According to a tunnelling model on HSE06 + SOC, a-Ti0.50Si0.50/Si (wide contact sample 9, dopant: S_Si, plane 4, site 1, NN: 4 Si) has a log₁₀ of the contact resistance-area product in Ω·cm² of -9.36. At the PET-MAD (a learned potential) level, a Σ19(116) grain boundary in Cu, second form, with C in hole 3 and C for its roomy atom and its tight atom taken out shows a ΔE_seg per defect of -1.09 eV, a γGB of -0.0227 J/m^2 and a GB expansion eGB of 0.657 Å. According to LDA (SIESTA, on a learned potential's structure, single-ζ), a Σ3(112) grain boundary in Ir with B in hole 1 has a specific GB resistivity γ of 0.5182 fΩ m². According to PET-MAD (a learned potential), Sb migration along Si³⁺-O-Si⁴⁺ at a thick rough Si(001)/SiO2 interface under +4.0% strain (model E, across site 7, Si-O-Si angle 129°) has an energy of formation relative to the atom in the silicon crystal of 2.40 eV and an E_mig of 0.928 eV. At the PET-MAD (a learned potential) level, the C hop via O-Si⁴⁺-O (Si(001)/SiO2 interface, model B, around site 32, ∠Si-O-Si 157°/152°, strain ε = +4.0%) shows an energy of formation relative to the atom in the silicon crystal of 3.88 eV and a reaction energy of the hop of 0.509 eV. According to DFT-HSE06, Ar migration along the C–Si²⁺–O path at the Si(001)/SiO2 interface, with C replacing Si⁰ (model A, entry 15, Si–Si bond length 2.34 Å, Si–O–Si angle 138°) has an energy of formation relative to the atom in the silicon crystal of -5.03 eV and an E_mig of 0.229 eV. At the PET-MAD (a learned potential) level, a Σ7(123) grain boundary in Mo with B in hole 1 shows a ΔE_seg per defect of -2.39 eV, a γGB of -0.315 J/m^2 and a GB expansion eGB of 0.412 Å. At the r²SCAN (VASP, unrelaxed) level, Ga substituting for Si in atomic plane 4 of the interface between amorphous Ti0.33(Si,Ge)0.67 and Si0.5Ge0.5 (site 1, coordinated by 1 Ge and 3 Si, sample 4) shows an impurity segregation energy from the bulk of -0.413 eV and a change in electron Schottky barrier height of 0.732 eV. According to PET-MAD (a learned potential, unrelaxed), In for Si in plane 1 (site 1, with 3 Ti and 3 Si as neighbours) at a contact of amorphous Ti0.50Si0.50 on Si, wide sample 3 has an impurity segregation energy from the bulk of -0.458 eV. At the PET-MAD (a learned potential) level, I hopping along O-Si⁴⁺-O in amorphous SiO2 with an oxygen vacancy (around 3: Si-O-Si 115° and 144°) shows an energy of formation relative to the atom in the silicon crystal of -0.359 eV and an E_mig of 0.447 eV. According to DFT-HSE06, As migrating at the Si(001)–SiO2 boundary (path Si⁰→Si³⁺→O, model A, entry #5, r(Si–Si) = 2.33 Å, θ(Si–O–Si) = 131°) has an energy of formation relative to the atom in the silicon crystal of 1.80 eV, a reaction energy of the hop of 2.78 eV and an E_mig of 2.94 eV. At the LDA (SIESTA, on a learned potential's structure, single-ζ) level, the Cu Σ5(210) GB with S substituting for Cu at the expanded site shows a specific GB resistivity γ of 0.8309 fΩ m².